Q: What does DFT-PBEsol give for Cr3W5 (No. 229)?
A: The bulk modulus B0 is 305 GPa.

Q: What does DFT-r2SCAN give for Hf3Ga (No. 223)?
A: The bulk modulus B0 is 118 GPa.

Task: estimate the DFT-PBEsol result for PtCuSbS2 (No. 36).
Answer: bulk modulus B0 111 GPa

Task: estimate the PET-OMat-S (machine-learned potential) result for Sc2WMo (No. 99).
Answer: bulk modulus B0 95 GPa

Q: What does DFT-PBEsol give for CaCu4Zn2 (No. 139)?
A: The bulk modulus B0 is 99 GPa.

Task: estimate the DFT-PBEsol result for TiZn6Rh (No. 225).
Answer: bulk modulus B0 128 GPa

Q: What does DFT-PBEsol give for CoNiB2 (Amm2)?
A: The bulk modulus B0 is 304 GPa.

Q: What does DFT-PBEsol give for Ge5STe4 (C2/m)?
A: The bulk modulus B0 is 58 GPa.

Q: What does DFT-PBEsol give for BaMgOS (No. 186)?
A: The bulk modulus B0 is 59 GPa.

Q: What does DFT-PBEsol give for GeV3C3Sn (Amm2)?
A: The bulk modulus B0 is 137 GPa.

Q: What does EAM (force field) give for CuAl4 (No. 166)?
A: The bulk modulus B0 is 86 GPa.

Q: What does DFT-HSE06 give for Hf2Zr2As (No. 164)?
A: The bulk modulus B0 is 103 GPa.